HSE run on orthorhombic Cs₂InAsTe (Ima2) finished: theoretical minimum direct band gap = 1.94 eV
r2SCAN+rVV10 run on orthorhombic Br (Cmce) finished: theoretical minimum direct band gap = 1.65 eV